Simulation summary

Formula & Symmetry & Case & expt. & Functional & Result \\
\hline
AlMn$_{3}$LaN$_{4}$ & No. 14 & - & - & r2SCAN meta-GGA & average volume per atom 12.8 Å3/atom \\
AlNa$_{3}$As$_{2}$ & No. 72 & - & density = 2.8 g/cm³ (orthorhombic, calculated from lattice parameters, X-ray) & SCAN & crystallographic density D$_{x}$ 2.85 g/cc \\
NiY$_{2}$S$_{5}$ & No. 11 & - & - & r2SCAN+rVV10 & computed lowest direct bandgap 0.16 eV \\
La2NbO4 & I-42m & - & - & r2SCAN meta-GGA & total magnetic moment per atom 0.00 μB/atom \\
WTi$_{2}$O$_{7}$ & No. 12 & - & - & r2SCAN+rVV10 & total magnetic moment per atom 0.00 μB/atom \\
Co3Pd5O8 & R-3m & - & - & r2SCAN meta-GGA & average volume per atom 10.8 Å3/atom \\
CrMgCuLiO$_{4}$ & No. 10 & - & - & r2SCAN+U & E$_{f}$ -2.12 eV per atom \\
CrXeF$_{6}$ & No. 14 & - & - & r2SCAN+rVV10 & E$_{f}$ -1.97 eV per atom \\
VScAsSe$_{2}$ & No. 13 & - & - & r2SCAN+rVV10 & crystallographic density D$_{x}$ 5.03 g/cc; cohesive energy 4.68 eV per atom \\
Mn$_{2}$Ti$_{4}$Y & No. 139 & (110) slab & - & r2SCAN meta-GGA & specific surface energy 1.52 J/m² \\
In$_{2}$Ca$_{3}$ & No. 213 & - & - & a learned potential, on a structure that the potential relaxed and DFT didn't & equilibrium volume V$_{0}$ from ML force field relaxation only (no DFT relaxation) 29.64 Å3/atom; MLIP formation energy (MLIP-relaxed structure, no DFT relaxation) -0.342 eV per atom; energy relative to competing phases from a machine-learning potential, on a geometry optimized with the potential but not with DFT 90 meV per atom \\
YIn3O3 & P21/m & no spin & - & r2SCAN meta-GGA & E$_{f}$ -2.02 eV per atom \\
TiSc$_{3}$O$_{2}$N$_{2}$ & No. 166 & - & - & r2SCAN meta-GGA & crystallographic density D$_{x}$ 4.71 g/cc; decomposition energy (negative if stable) 92 meV per atom; cohesive energy 6.65 eV per atom; DOS at the Fermi level 0.37 per eV per atom \\
GeSb$_{2}$Se$_{7}$ & No. 1 & - & - & r2SCAN+rVV10 & E$_{f}$ -0.17 eV per atom \\
MnFeCo & Cmcm & (110) surface & - & r2SCAN meta-GGA & work function Φ 4.01 eV \\
BiSb & No. 62 & (001) slab & - & r2SCAN+D4 & work function Φ 4.14 eV \\